Simulation summary

Formula, Case, Theory, Remark, Result
bare Cu(111), "reaction [C3H6Cl2Si]H* + RuO4 → [C3H6Cl2Si]ORuO2(OH)* at a full inhibitor layer of trichloro(propyl)silane (bound by Si(nPr)Cl3 → SiC3H7Cl2* + Cl*; 2.0 per nm²), 1.48 nm² cell, gas at 10 Pa", transition-state theory on r2SCAN+rVV10, not checked against measurements; an unconfirmed saddle; with estimated vibrations, "log10 of the attempt frequency for reaction from the adsorbed state in s⁻¹ at 250 °C 11.6; log k (base 10, k in s⁻¹) for the surface reaction from the adsorbed state at 250 °C 0.7"
clean ruthenium (0001) surface, "reaction TiCl4 → TiCl3* + Cl* at a full inhibitor layer of bis(dimethylamino)dimethylsilane (bound by SiMe2(NMe2)2 → SiC6H17N2* + ½ H2; 1.9 per nm²), 1.57 nm² surface unit cell, gas-phase pressure of 10 Pa", transition-state theory on r2SCAN+rVV10, "not checked against measurements; from a constrained structure, not a true saddle; the adsorbed precursor is ionized, so this holds only at about one per cell; the inhibitors move aside, over an unknown barrier; the rate leaves out the wait in a deeper state, so may be far too fast; the top may be a constrained point on the way into the layer; with estimated vibrations", "log10 of the attempt frequency for reaction from the adsorbed state in s⁻¹ at 250 °C 12.1; log k (base 10, k in s⁻¹) for the surface reaction from the adsorbed state at 250 °C 11.9"
"dehydrated a-SiO₂ (1.4 free OH nm⁻², strained and exposed Si)", "reaction O-H* + Hf(MeCp)2Me(OMe) → O-Hf(MeCp)2Me* + MeOH (Hf(MeCp)2Me(OMe) = methoxo(methyl)bis(methylcyclopentadienyl)hafnium), 1.45 nm² surface unit cell, gas-phase pressure of 10 Pa", transition-state theory on r2SCAN+rVV10, this method missed its lab check on sticking probabilities; one patch of a glass that a learned potential made; the slab has a lower form; with estimated vibrations, "log10 of the attempt frequency for reaction from the adsorbed state in s⁻¹ at 250 °C 12.9; log k (base 10, k in s⁻¹) for the surface reaction from the adsorbed state at 250 °C -0.9"
"TiN (100), bare", "reaction [C5H7O2]* + Mo(CO)6 → [C5H7O2]Mo(CO)5* + CO at a full inhibitor layer of acetylacetone (enol) (bound by Hacac → C5H7O2* + ½ H2; 3.4 per nm²), 1.78 nm² surface unit cell, gas-phase pressure of 10 Pa", transition-state theory on r2SCAN+rVV10, "not checked against measurements; from a constrained structure, not a true saddle; its electronic state is in doubt; with estimated vibrations", "log10 of the attempt frequency for reaction from the adsorbed state in s⁻¹ at 250 °C 10.6; log k (base 10, k in s⁻¹) for the surface reaction from the adsorbed state at 250 °C -27.3"
bare W(110), "reaction [C4H9S]* + AlEt3 → Et* + [C4H9S]AlEt2 (AlEt3 = triethylaluminium) at a full inhibitor layer of butanethiol (bound by BuSH → C4H9S* + ½ H2; 6.1 per nm²), 1.48 nm² cell, gas at 10 Pa", transition-state theory on r2SCAN+rVV10, "not checked against measurements; an inhibitor lifts off the surface, over an unknown barrier; from a constrained structure, not a true saddle; with estimated vibrations", "log10 of the attempt frequency for reaction from the adsorbed state in s⁻¹ at 250 °C 10.1; log k (base 10, k in s⁻¹) for the surface reaction from the adsorbed state at 250 °C -29.2"
clean rhodium (111) surface, "reaction Hf(NMe2)4 → C8H23HfN4* + H* (by C-H scission; Hf(NMe2)4 = tetrakis(dimethylamido)hafnium) at a full inhibitor layer of butanethiol (bound by BuSH → C4H9S* + ½ H2; 7.0 per nm²), 0.99 nm² surface unit cell, gas-phase pressure of 10 Pa", transition-state theory on r2SCAN+rVV10, "not checked against measurements; a surface atom is drawn up, over an unknown barrier; from a constrained structure, not a true saddle; r2SCAN+rVV10's magnetism here may be an artefact; with estimated vibrations", "log10 of the attempt frequency for reaction from the adsorbed state in s⁻¹ at 250 °C 8.5; log k (base 10, k in s⁻¹) for the surface reaction from the adsorbed state at 250 °C -61.0"
non-crystalline HfO₂ with 6.7 surface OH groups per square nanometer, "reaction [C5H7O2]* + Hf(MeCp)2Me2 → Me* + [C5H7O2]Hf(MeCp)2Me* (Hf(MeCp)2Me2 = dimethylbis(methylcyclopentadienyl)hafnium) at a full inhibitor layer of acetylacetone (enol) (bound by Hacac + OH* → C5H7O2* + H2O; 3.3 per nm²), less one molecule per cell,, 1.19 nm² surface unit cell, gas-phase pressure of 10 Pa", transition-state theory on r2SCAN+rVV10, not checked against measurements; an unconfirmed saddle; one patch of a glass that a learned potential made; with estimated vibrations, "log10 of the attempt frequency for reaction from the adsorbed state in s⁻¹ at 250 °C 11.3; log k (base 10, k in s⁻¹) for the surface reaction from the adsorbed state at 250 °C -8.8"
Si(100)-(2×1) surface with one OH and one H per dimer and all OH groups aligned on one side of the row, "reaction O-H* + HfCp(NMe2)3 → O-Hf(NMe2)3* + CpH (HfCp(NMe2)3 = (cyclopentadienyl)tris(dimethylamido)hafnium), 1.18 nm² surface unit cell, gas-phase pressure of 10 Pa", transition-state theory on r2SCAN+rVV10, this method missed its lab check on sticking probabilities; a higher saddle may lie on the way; a lower path may exist; with estimated vibrations, "log10 of the attempt frequency for reaction from the adsorbed state in s⁻¹ at 250 °C 13.6; log k (base 10, k in s⁻¹) for the surface reaction from the adsorbed state at 250 °C 4.3"
clean molybdenum (110) surface, "reaction Mo(cht)(CO)3 → Mo(cht)(CO)3* (between the inhibitors; Mo(cht)(CO)3 = tricarbonyl(cycloheptatriene)molybdenum) at a full inhibitor layer of bis(dimethylamino)dimethylsilane (bound by SiMe2(NMe2)2 → SiC6H17N2* + ½ H2; 2.0 per nm²), 1.54 nm² surface unit cell, gas-phase pressure of 10 Pa", transition-state theory on r2SCAN+rVV10, "not checked against measurements; from a constrained structure, not a true saddle; the inhibitors move aside, over an unknown barrier; the top may be a constrained point on the way into the layer; with estimated vibrations", log10 of the attempt frequency for reaction from the adsorbed state in s⁻¹ at 250 °C 10.1
"hydroxylated monoclinic ZrO2(-111), with 4.5 bridging OH per nm², carrying the product of Mo(PhEt)2 → Mo(PhEt)* + PhEt", "reaction Mo(PhEt)* + H2 → MoH(PhEt·H)*, 1.33 nm² surface unit cell, gas-phase pressure of 10 Pa", transition-state theory on r2SCAN+rVV10, not checked against measurements; a lower path may exist; the precursor's own reaction is doubtful, log10 of the attempt frequency for reaction from the adsorbed state in s⁻¹ at 250 °C 12.2
"pristine cubic TaN(100), distorted", "reaction Hf(OiPr)4 → C12H27HfO4* + H* (by C-H scission, with the H going to the surface's N; Hf(OiPr)4 = tetraisopropoxohafnium), 1.54 nm² surface unit cell, gas-phase pressure of 10 Pa", transition-state theory on r2SCAN+rVV10, this method missed its lab check on sticking probabilities; a structure isn't fully relaxed; the ideal slab's distortion is peculiar to this cell; with estimated vibrations, "log10 of the attempt frequency for reaction from the adsorbed state in s⁻¹ at 250 °C 12.1; log k (base 10, k in s⁻¹) for the surface reaction from the adsorbed state at 250 °C 0.0"
amorphous Si3N4 with 4.3 NH2 and 4.3 NH per nm², "reaction [C6H5O]* + Ru(EtCp)2 → EtCp* + [C6H5O]Ru(EtCp) (Ru(EtCp)2 = bis(ethylcyclopentadienyl)ruthenium) at a full inhibitor layer of phenol (bound by phenol → C6H5O* + H*; 1.7 per nm²), less one molecule per cell,, 1.16 nm² cell, gas at 10 Pa", transition-state theory on r2SCAN+rVV10, "not checked against measurements; from a constrained structure, not a true saddle; its edge-sharing tetrahedra may be unusually reactive; one patch of a glass that a learned potential made; the slab has a lower form; with estimated vibrations", "log10 of the attempt frequency for reaction from the adsorbed state in s⁻¹ at 250 °C 12.9; log k (base 10, k in s⁻¹) for the surface reaction from the adsorbed state at 250 °C -39.6"
clean cobalt (0001) surface, "reaction Ru(EtCp)2 → C14H17Ru* + H* (by C-H scission; Ru(EtCp)2 = bis(ethylcyclopentadienyl)ruthenium) at a full inhibitor layer of butylphosphonic acid (bound by BuPO3H2 → PC4H10O3* + ½ H2; 5.4 per nm²), 1.47 nm² surface unit cell, gas-phase pressure of 10 Pa", transition-state theory on r2SCAN+rVV10, "not checked against measurements; a structure isn't fully relaxed; a surface atom is drawn up, over an unknown barrier; from a constrained structure, not a true saddle; the inhibitors move aside, over an unknown barrier; with estimated vibrations", "log10 of the attempt frequency for reaction from the adsorbed state in s⁻¹ at 250 °C 13.1; log k (base 10, k in s⁻¹) for the surface reaction from the adsorbed state at 250 °C -33.6"
non-crystalline Al₂O₃ with 7.2 surface OH groups per square nanometer, "reaction [C6H5N]H* + ZnEt2 → [C6H5N]ZnEt* + C2H6 (ZnEt2 = diethylzinc) at a full inhibitor layer of aniline (bound by aniline + OH* → C6H6N* + H2O; 4.5 per nm²), less one molecule per cell,, 1.11 nm² surface unit cell, gas-phase pressure of 10 Pa", transition-state theory on r2SCAN+rVV10, not checked against measurements; an unconfirmed saddle; crowded by its periodic images; one patch of a glass that a learned potential made; the slab has a lower form; with estimated vibrations, "log10 of the attempt frequency for reaction from the adsorbed state in s⁻¹ at 250 °C 10.8; log k (base 10, k in s⁻¹) for the surface reaction from the adsorbed state at 250 °C -1.8"
"amorphous Si2N2O with 1.7 NH2, 3.4 OH and 3.4 NH per nm²", "reaction N-H* + RuCp2 → N-Ru(C5H5)* + CpH (RuCp2 = bis(cyclopentadienyl)ruthenium), 1.18 nm² cell, gas at 10 Pa", transition-state theory on r2SCAN+rVV10, this method missed its lab check on sticking probabilities; its edge-sharing tetrahedra may be unusually reactive; one patch of a glass that a learned potential made; the slab has a lower form; with estimated vibrations, "log10 of the attempt frequency for reaction from the adsorbed state in s⁻¹ at 250 °C 12.4; log k (base 10, k in s⁻¹) for the surface reaction from the adsorbed state at 250 °C -9.1"
clean platinum (111) surface, "reaction Ru(tmm)(CO)3 → C7H5O3Ru* + H* (by C-H scission; Ru(tmm)(CO)3 = tricarbonyl(trimethylenemethane)ruthenium) at a full inhibitor layer of butanal (bound by butanal → C4H7O* + ½ H2; 5.4 per nm²), less one molecule per cell,, 1.67 nm² surface unit cell, gas-phase pressure of 10 Pa", transition-state theory on r2SCAN+rVV10, not checked against measurements; the reference layer relaxed to a lower form; with estimated vibrations, log10 of the attempt frequency for reaction from the adsorbed state in s⁻¹ at 250 °C 11.8
"model native oxide of Mo: a-MoO₃, 4.1 OH nm⁻²", "reaction O-[C4H12NSi]* + Hf(NMe2)4 → O-Hf(NMe2)3* + [C4H12NSi]NMe2 (Hf(NMe2)4 = tetrakis(dimethylamido)hafnium) at a full inhibitor layer of bis(dimethylamino)dimethylsilane (bound by SiMe2(NMe2)2 + H* → SiC4H12N* + C2H7N; 2.0 per nm²), 1.46 nm² surface unit cell, gas-phase pressure of 10 Pa", transition-state theory on r2SCAN+rVV10, not checked against measurements; an unconfirmed saddle; its electronic state is in doubt; one patch of a glass that a learned potential made; with estimated vibrations, log10 of the attempt frequency for reaction from the adsorbed state in s⁻¹ at 250 °C 13.6